* NH2/NH-terminated β-Si3N4(0001) with 6.0 NH2 nm⁻² and 6.0 NH nm⁻², C atom (bonded to 3 F and C; C-F 1.32 to 1.36 Å, C-C 1.55 Å) of intact adsorbed hexafluoroacetylacetone (enol), coverage 0.67 per nm²: r2SCAN ΔSCF on r2SCAN+rVV10 geometries (remark: not checked against measurements; at best metastable, as a reacted form is lower; less sure, as electrons probably drifted into a level that the hole pulls down) C 1s CLS (reference: C in gas-phase Hhfac, bonded to 3 F and C, heavy-neighbour distances 1.34, 1.34, 1.34, 1.52 Å) -3.22 eV, final-state (screening) part of the C 1s shift (relative to C bonded to 3 F and C in gaseous Hhfac, 1.34, 1.34, 1.34 and 1.52 Å from its heavy neighbours) -1.21 eV
* H_i in amorphous InGaZnO4 with a low mass density of 5.53 g/cm³: HISS (remark: a learned potential made the glass; not checked against measurements; leaves out levels buried in the valence band; some of its traps are shallow in r2SCAN, and may ionise in a larger cell) standard deviation over sites of the filled Kohn-Sham defect level (charge -1, as a hydroxyl beside two trapped electrons) 0.48 eV
* self-trapped holes (a peroxide at charge +2) in amorphous Ga-Zn oxide (Ga:Zn = 5:1), on atoms within a few Å of an O site at the top of the valence band, originally bonded to Zn at 1.89 Å, Ga at 1.90 Å, Zn at 1.95 Å, Fermi level at the conduction band minimum, against the perfect film: HSE06 (relaxed in HSE06) (remark: a learned potential made the glass; not checked against measurements, and a related check on crystals missed; one site in one model) E_form, charge state +2 5.03 eV, E_form, charge state +1 2.82 eV
* one Ru atom filling a single Si vacancy 0.3 Å beneath the Ni/Si-terminated (111) facet of NiSi, axes b < a < c, Ru relaxes off the site: r2SCAN+rVV10 on rescaled rev-vdW-DF2 geometries (remark: the same calculation in rev-vdW-DF2 missed its lab check on pure metals; a host atom moved far off its site) formation energy of substitutional Ru on the Si site (referenced to the elemental solids) 1.58 eV, impurity segregation energy, E(this site) − E(same site type 4.9 Å deep) -0.97 eV
* gaseous FeF(CO)2, name: dicarbonylfluoroiron: ωB97X-D3(BJ) (remark: a ground state's spin is unsure) Hirshfeld partial charge on iron 0.28 e, Hirshfeld partial charge on fluorine -0.36 e, net charge on each carbonyl ligand from Hirshfeld population analysis 0.04 e, Hirshfeld spin population ρ_spin(Fe) 2.96, Hirshfeld spin population ρ_spin(F) 0.12, Hirshfeld α − β electron population per carbonyl ligand -0.04
* methylated amorphous SiO2 (a model of SiOCH), with 2.8 Si-CH3 and 1.4 OH per nm², reaction Ru(tmm)(CO)3 → Ru(tmm)(CO)2* + CO (Ru(tmm)(CO)3 = tricarbonyl(trimethylenemethane)ruthenium) at a full inhibitor layer of butyltrihydroxysilane (bound by Si(nBu)(OH)3 → SiC4H11O3* + H*; 2.8 per nm²), 1.45 nm² cell: rev-vdW-DF2//r2SCAN+rVV10 (remark: not checked against measurements; a surface atom is drawn up, over an unknown barrier; an unconfirmed saddle; one patch of a glass that a learned potential made; the slab may have a lower form) ETS − E(separated reactants) 1.67 eV, ΔE‡ (from the adsorbed state) 2.22 eV, transition-state destabilization by the inhibitor (positive if raised), inhibited minus uninhibited surface at their respective best sites 0.47 eV
* gas-phase reaction GeHEt3 → GeEt3 + H: PBE0-D3(BJ) bond-breaking enthalpy at 298 K 343.3 kJ mol⁻¹, ΔrS(298 K, 1 bar) 120 J/(mol K)
* gaseous Sr(O2CH)⁺, singlet, cation of: (formato)strontium: ωB97X-D3(BJ) ZPE 0.635 eV, ω_min (harmonic) 224 1/cm, highest harmonic vibrational frequency 3110 1/cm
* zinc blende Si0.5Ge0.5 [F-43m], substitutional iron impurity at the silicon site (Fe_Si), an ordered alloy, net spin 5 μB at charge -1 and 4 μB at charge -2: DD-r2SCAN (remark: such values missed their lab check) Franck–Condon relaxation energy in charge state -1 after a vertical transition from charge state -2 0.04 eV, Huang–Rhys factor for lattice relaxation after the charge-state change -2 → -1, evaluated in charge state -1 1.8, ħΩ (charge -1, -1/-2 configuration coordinate) 23 meV, Franck–Condon relaxation energy in charge state -2 after a vertical transition from charge state -1 0.04 eV, Huang–Rhys factor for lattice relaxation after the charge-state change -1 → -2, evaluated in charge state -2 1.8, ħΩ (charge -2, -1/-2 configuration coordinate) 23 meV
* C impurity in a Σ5(001) twist boundary of FCC Cu, interstitial, 3.13 solute atoms per nm²: r2SCAN + Landauer transport (remark: this method missed its lab check on pure metals' clean boundaries; the solute changed the boundary's structure; may not be converged) solute contribution to the specific grain boundary resistance 0.329 fΩ m², resistance-area product 0.487 fΩ m², mean electron reflection probability 35.0 %, Landauer conductance per unit cross-sectional area 0.7188 ×10¹⁵ S/m²
* ruthenium silicide (RuSi) [Pm-3m], oxygen at an interstitial site (O_i), most stable site, O taken from O2 gas: r2SCAN+rVV10 on rescaled r2SCAN geometries (remark: not checked against measurements) dissolution energy neglecting zero-point vibrations 1.64 eV, solution energy including r2SCAN zero-point energy 1.66 eV
* bare Mo(110), reaction MoCl5 → MoCl4* + Cl* at a full inhibitor layer of 1-hexyne (bound by BuCCH → C6H9* + ½ H2; 5.9 per nm²), less one molecule per cell,, 1.54 nm² cell: rev-vdW-DF2//r2SCAN+rVV10 (remark: not checked against measurements; other bonds change too; the inhibitors move aside, over an unknown barrier) ΔE, separated reactants → adsorbed products -1.90 eV
* gaseous PH(iPr), name: hydrido(isopropyl)phosphorus: CCSD(T)//ωB97X-D3(BJ) (remark: not checked against measurements) vertical ionization potential 8.61 eV, adiabatic IP (cation undergoes rearrangement) 7.82 eV, electron affinity (vertical) 0.97 eV, adiabatic electron affinity 1.06 eV, first VDE of the corresponding monoanion 1.06 eV
* isolated Ni adatom on Rh(111), unreacted with the surface: r2SCAN+rVV10 (remark: this method missed its lab check; the slab's magnetism may be an artefact) E_bind vs. free atom (> 0 if bound) 3.78 eV
* CSi [P63mc], lattice Si atom given an initial recoil energy, 4H polytype, on one of the polytype's inequivalent sites, bonded to 4 C, 192-atom cell at 0 K, kicked about 3° off the line of one of its bonds, towards that neighbour, 3° from pointing at a bonded neighbour, 109° from the c axis, on a line that passes 0.1 Å from the C atom 1.9 Å ahead, one trajectory after a recoil of 22.6 eV: PBEsol on r2SCAN geometries (remark: not checked against measurements) maximum potential energy along the trajectory relative to the perfect crystal 16.57 eV
* free pair of neutral chlorine and cesium atoms, lowest electronic state found, classical scattering by the repulsive part of the potential, Cl striking Cs at rest, by laboratory energy: scalar-relativistic r2SCAN (remark: not checked against measurements) nuclear stopping power per unit atomic number density at 127 eV 209 eV Å², nuclear stopping power per unit atomic number density at 380 eV 368 eV Å², nuclear stopping power per unit atomic number density at 1267 eV 595 eV Å², nuclear stopping power per unit atomic number density at 3800 eV 858 eV Å²
* Si dangling bond (backed by two N and one O) with added OH near the interface of Si2N2O on Si(001), 3.5 Å into the amorphous Si2N2O from interface 1: r2SCAN (remark: one site in one model; the site was built around H, so may be tight; a lower structure may be missing; not checked against measurements) passivation reaction energy (negative if exothermic) exchanging atoms with O2 molecules and H2 molecules (Fermi level at mid-gap of Si) -5.14 eV, energy of the passivation reaction consuming H2O and liberating 1/2 H2, for a Fermi level in the middle of the Si gap (negative values exothermic) -2.66 eV
* gas-phase dissociative ionization e⁻ + SiH(NMe2) → SiH⁺ + NMe2 + 2 e⁻: CCSD(T)//ωB97X-D3(BJ) (remark: not checked against measurements) thermodynamic energy threshold E_thr at 0 K 12.03 eV
* the reaction W(N(CH3)2)2* + H* → W(N(CH3)2)* + HN(CH3)2* on W(110): optB88-vdW//rev-vdW-DF2 (remark: the same calculation in rev-vdW-DF2 missed its lab check; no saddle was found on the path) energy of the highest point on the proposed path relative to the reactants adsorbed separately 2.07 eV
* a-HfO2 with OH coverage of 6.7 nm⁻², surface Hf atom (bonded to 6 O, and to S of the adsorbate; 3.3 Å below the adsorbate-free surface's top heavy atom) beside intact adsorbed H2S, coverage 0.84 per nm²: HSE06 ΔSCF on r2SCAN+rVV10 geometries (remark: its lab check passed, but had no case like this; one small patch, and a learned potential made the glass; less sure for a transition metal in a compound) hafnium 4f7/2 core-electron binding energy shift (ΔCEBE) from the same level in the substrate 0.27 eV
* thermal ALD of CoSi2 on Si-terminated CoSi2(111) from Co(EtCp)2, then SiH3CH3, doses: 10 Pa for 2 s then 100 Pa for 10 s, with 5 s purges: a mean-field microkinetic model on RPBE//rev-vdW-DF2 (worse than guessing on published processes) (remark: this model missed its lab check; growth from the precursor alone may be false; the model has no sink for the precursor's carbon, so any that stays limits growth; no growth of CoSi2; that may be false, as this functional puts deposition too far uphill; not yet steady) net number of Co atoms deposited per unit area per cycle at 400 °C 0.00 atoms/nm², net number of Si atoms deposited per unit area per cycle at 400 °C 0.00 atoms/nm²
* aqueous cleavage of the Si-O bond of Si(OH)3-OH by H2O2 (keeping its O-O bond), 3 further explicit waters, etchant at 1 mol/L, associative path: LC-ωPBE-D3(BJ)/SMD//B3LYP-D4 (remark: this method missed its lab check; in ωB97M-V/SMD it lies below a neighboring minimum, so is no barrier from that side) G_rel of the Si–O bond-forming, H-transfer transition state TS1 (25 °C, zero at separated reactants) 73.9 kJ mol⁻¹, ΔG(separated reactants → TS2) at 25 °C (H transfer) 73.0 kJ mol⁻¹
* the reaction TiI4* + SiCl3* → TiI3* + SiCl3I* on Si-terminated C49-TiSi2(021) (axes a < c < b): r2SCAN+rVV10//rev-vdW-DF2 (remark: the same calculation in rev-vdW-DF2 missed its lab check; the surface itself rearranges; close to its periodic image, so may depend on the cell's size; further bonds break past the saddle) transition-state energy relative to the separately adsorbed reactants 1.10 eV
* clean Si(001)-2×1, reaction SiH3CH3(g) → SiH2CH3* + H* (dissociative adsorption) at neighbouring atoms of two dimers in one row (bare Si and bare Si), 2.36 nm² cell: r2SCAN+rVV10 (remark: a state with two lone dangling bonds may have a lower, spin-polarized form) d(Si-Si) of the new bond, product 2.34 Å, new H-Si bond length in the product 1.49 Å
* periclase (MgO), substitutional niobium impurity at the magnesium site (Nb_Mg), charge +3, no free-carrier scattering, 1e20 defects/cm³: r2SCAN + T-matrix and Boltzmann transport (remark: this method missed its lab check on dopants that give free carriers; the defect's scattering is probably a little low) phonon thermal conductivity at 300 K with mean free paths limited to 20 nm by boundary scattering 14.9 W/m-K, phonon thermal conductivity at 300 K with mean free paths limited to 100 nm by boundary scattering 22.2 W/m-K, phonon thermal conductivity at 300 K with mean free paths limited to 1000 nm by boundary scattering 29.6 W/m-K
* bare (110) face of RuAl, surface Ru atom (bonded to 6 Al and 4 Ru, and to F of the adsorbate; level with the adsorbate-free surface's top heavy atom; one of 3 alike) beside reacted SF4 (split into FS (on Ru), F (on Al) and 2 × F (on Al and Ru)), coverage 1.00 per nm²: RPBE ΔSCF on r2SCAN+rVV10 geometries (remark: its lab check passed, but had no case like this; its calibration, in a metal, may not carry over; other products may be lower) ruthenium 3d5/2 electron binding energy below the Fermi level after calibration against a single experimental peak 278.52 eV
* amorphous indium gallium zinc oxide with an atomic ratio of In:Ga:Zn = 1:3:2, O atom (bonded to 1 In and 2 Ga; 3.64 Å from the defect) at an O vacancy holding one H (charge -1; as H on metal; the missing O was bonded to 3 Ga; nearest metals Ga at 1.6 Å, Ga at 1.8 Å, Ga at 2.1 Å, Ga at 3.4 Å and Ga at 3.6 Å): HSE06 on r2SCAN geometries (remark: such values missed their lab check; a learned potential made the glass; metals trap two of the electrons, and in HSE06 such forms are almost never as stable as charge +1) ¹⁷O NMR quadrupolar coupling parameter C_Q 2.50 MHz
* hydroxylated ZrO2(-111) in the monoclinic phase, with 4.5 bridging OH/nm², reaction O-H* + Ru(tmm)(CO)3 → O-Ru(CO)3(tmm·H)* (Ru(tmm)(CO)3 = tricarbonyl(trimethylenemethane)ruthenium) at a full inhibitor layer of (dimethylamino)trimethylsilane (bound by SiMe3(NMe2) + H* → SiC3H9* + C2H7N; 3.0 per nm²), less one molecule per cell,, 1.33 nm² cell: ωB97M-V//r2SCAN+rVV10 (remark: not checked against measurements) ETS − E(separated reactants) 0.61 eV, ΔE‡ (from the adsorbed state) 1.47 eV, transition-state destabilization by the inhibitor (positive if raised), inhibited minus uninhibited surface at their respective best sites 0.17 eV, ΔE, separated reactants → adsorbed products -0.05 eV
* bare TiN(100) surface relative to an amorphous Si3N4 surface with NH2 and NH densities of 4.3 and 4.3 nm⁻², initial uptake of bis(ethylcyclopentadienyl)ruthenium after the inhibitor pyridine (100 Pa; a layer with a one-molecule gap in each cell wherever it stays), precursor at 10 Pa: transition-state theory on optB88-vdW//r2SCAN+rVV10 (no better than guessing on published processes) (remark: r2SCAN+rVV10 missed its lab check on sticking probabilities; first steps on ideal surfaces, not a film's selectivity; one patch of a glass that a learned potential made; the slab has a lower form; this approach missed its lab check on selectivity; uptake on Si3N4 is rough; uptake on TiN(100) may be too low) decades of uptake selectivity, TiN(100) over Si3N4, at 150 °C -45.1, decades of uptake selectivity, TiN(100) over Si3N4, at 250 °C -36.4, decades of uptake selectivity, TiN(100) over Si3N4, at 350 °C -30.5
* [Hf(O2)(OH)3(H2O)2]⁻(aq), distorted pentagonal bipyramidal, singlet, ligand bound by 2 O; ligand, in any protonation state: peroxide: ωB97M-V/SMD//B3LYP-D4 with no outer waters lowest Wiberg bond order from Hf to the ligand's O 0.60, highest Wiberg bond order from Hf to the ligand's O 0.64, Hf–OH Wiberg bond index (min) 0.67, maximum Hf–OH Wiberg bond index 0.70, lowest Hf–O(H2O) WBI 0.25, greatest Hf–Ow Wiberg index among the water ligands 0.26
* yttrium silicide (YSi) [Cmcm], Si_Y-V_Y pair: PBEsol (remark: not checked against measurements) binding energy (Y vacancy and Si on Y's site, energy released on pairing) 0.28 eV
* Al3Sc [Pm-3m], free-standing 1.88 nm thick (110) film, 13 atomic layers, both faces Al-terminated: RPBE on rescaled r2SCAN geometries electronic density of states at the Fermi energy, N(EF) 0.489 states/(eV atom)